At the HSE06 on r2SCAN geometries level, an In atom (neighbours O at 2.05, 2.08, 2.14, 2.15 and 2.18 Å; nearest metal Zn at 3.03 Å; 5.15 Å from the defect) at an O vacancy holding one H (charge 0; as H on metal; the missing O was bonded to 1 Ga and 2 Zn; nearest metals Ga at 1.7 Å, Zn at 1.8 Å, Zn at 1.8 Å, In at 3.1 Å and Zn at 3.5 Å) in a-InGaZnO4 at a low density of 5.24 g/cm³ (remark: a learned potential made the glass; it may ionize in a larger cell; this form is never the stable one in HSE06) shows a s-like net spin within the atom's PAW radius of 0.003 electrons, a p-electron spin moment of the atom within its PAW sphere of 0.002 electrons and a d-orbital spin population in the atom's PAW sphere of 0.001 electrons.